{"formula": "Ta3TiMn8W4", "sg": "Pm-3m", "xc": "PET-OMat-S (machine-learned potential)", "remark": "without LO-TO splitting", "highest phonon wavenumber at q = 0 (without LO–TO splitting) [cm-1]": 282}
{"formula": "BaIn2SnO6", "sg": "R-3", "xc": "PBEsol", "remark": "without LO-TO splitting", "highest phonon wavenumber at q = 0 (without LO–TO splitting) [cm-1]": 546}
{"formula": "Ca2SOCl2", "sg": "C2", "xc": "rev-vdW-DF2", "remark": "without LO-TO splitting", "highest phonon wavenumber at q = 0 (without LO–TO splitting) [cm-1]": 691}
{"formula": "CoPt2Ni5", "sg": "Cmmm", "xc": "EAM (force field)", "remark": "without LO-TO splitting", "highest phonon wavenumber at q = 0 (without LO–TO splitting) [cm-1]": 287}
{"formula": "CdFeIr2", "sg": "Fm-3m", "xc": "PET-OMat-S (machine-learned potential)", "remark": "without LO-TO splitting", "highest phonon wavenumber at q = 0 (without LO–TO splitting) [cm-1]": 204}
{"formula": "Sc4InSnC2", "sg": "P-6m2", "xc": "PBEsol", "remark": "without LO-TO splitting", "highest phonon wavenumber at q = 0 (without LO–TO splitting) [cm-1]": 544}
{"formula": "RhCu2Al4", "sg": "Cmmm", "xc": "MACE-MPA-0 (machine-learned potential)", "remark": "without LO-TO splitting", "highest phonon wavenumber at q = 0 (without LO–TO splitting) [cm-1]": 346}
{"formula": "NbRu5RhAl5", "sg": "I-4m2", "xc": "SevenNet-l3i5 (machine-learned potential)", "remark": "without LO-TO splitting", "highest phonon wavenumber at q = 0 (without LO–TO splitting) [cm-1]": 345}
{"formula": "KLi2IrH6", "sg": "P-3m1", "xc": "SevenNet-0 (machine-learned potential)", "remark": "without LO-TO splitting", "highest phonon wavenumber at q = 0 (without LO–TO splitting) [cm-1]": 2096}
{"formula": "C3H12GaN", "sg": "R3m", "case": "at 2 GPa", "xc": "r2SCAN+D3(BJ)", "remark": "without LO-TO splitting", "highest phonon wavenumber at q = 0 (without LO–TO splitting) [cm-1]": 3144}
{"formula": "C4F6", "sg": "R-3m", "case": "(0001) in-plane biaxial strain of +3%", "xc": "rVV10", "remark": "without LO-TO splitting", "highest phonon wavenumber at q = 0 (without LO–TO splitting) [cm-1]": 2316}
{"formula": "PbCdSn2Te4", "sg": "P2/m", "xc": "PBEsol", "remark": "without LO-TO splitting", "highest phonon wavenumber at q = 0 (without LO–TO splitting) [cm-1]": 118}